[DFT-PBEsol] ordered ScGa₀.₅Al₀.₅O₃ [Cm] (remark: doubtful): directionally averaged hole effective mass (harmonic mean) = 2.124 mₑ
[DFT-PBE] YIn₂BN₄ [I4/mmm] (remark: doubtful: the gap is so narrow that the bands may be inverted): directionally averaged hole effective mass (harmonic mean) = 0.129 mₑ
[DFT (r2SCAN)] ordered BeTe₀.₇₅Se₀.₂₅ [P4̄3m]: directionally averaged hole effective mass (harmonic mean) = 0.301 mₑ
[revPBE] cubic perovskite PbSnO₃ (remark: doubtful): directionally averaged hole effective mass (harmonic mean) = 1.536 mₑ
[DFT-PBEsol] In₅AlP₆ [Cm], ε_[001] = +1.5%, uniaxial: directionally averaged hole effective mass (harmonic mean) = 0.162 mₑ, strain energy = 1.030 meV/atom, uniaxial tensile stress (negative in compression) = 0.933 GPa
[GFN1-xTB (tight binding)] WSSe [P6̄m2], +2% (0001) biaxial strain: directionally averaged hole effective mass (harmonic mean) = 0.659 mₑ, strain energy = 9.809 meV/atom, mean in-plane stress σ∥ (positive = tensile) = 4.177 GPa
[DFT-PBE] ordered Sc₀.₅In₀.₅N [C2/m] (remark: doubtful): directionally averaged hole effective mass (harmonic mean) = 0.604 mₑ
[DFT (r2SCAN)] HgZn3SeTe3 [P3m1], at 3 GPa: directionally averaged hole effective mass (harmonic mean) = 0.230 mₑ